Computed values

At the HSE06-D3(BJ)//r2SCAN+rVV10 level, the reaction Sn* + 4 F* + 4 Ga(NMe2)3(g) → Sn vacancy + Sn(NMe2)4(g) + 4 GaF(NMe2)2(g) at a top Sn atom (originally bonded to 5 O and 1 F) on rutile-structured SnO2(110) after surface fluorination to 9.3 F/nm² (1.29 nm² supercell) (remark: r2SCAN+rVV10 missed its lab check on which materials etch; sensitive to the slab's thickness) shows an overall reaction energy per atom removed of 5.03 eV. According to HSE06-D3(BJ)//r2SCAN+rVV10, the reaction Cu* + Cl* + H(Me2amd)(g) → Cu vacancy + Cu(Me2amd)(g) + HCl(g) (Me2amd = N,N'-dimethylacetamidinate) at a top Cu atom (originally bonded to 3 Cl) on CuCl(110) (1.60 nm² cell) (remark: r2SCAN+rVV10 missed its lab check on which materials etch; the whole slab distorted, so it may not be the real surface) has an overall reaction energy per atom removed of 3.95 eV. According to HSE06-D3(BJ)//r2SCAN+rVV10, the etch reaction CrF3(s) + 2 HNMe2(g) → CrF(NMe2)2(g) + 2 HF(g) of bulk crystalline CrF3 in R-3c (remark: only r2SCAN+rVV10 has a lab check's verdict) has an overall reaction energy per atom removed of 4.21 eV. According to ωB97M-V//r2SCAN+rVV10, the reaction Ti* + 4 F* + HNMe2(g) → Ti vacancy + TiF3(NMe2)(g) + HF(g) at a top Ti atom (originally bonded to 4 O and 2 F) on fluorinated anatase TiO2(101) with an F coverage of 10.3 nm⁻² (1.16 nm² supercell) (remark: r2SCAN+rVV10 missed its lab check on which materials etch) has an overall reaction energy per atom removed of 4.39 eV.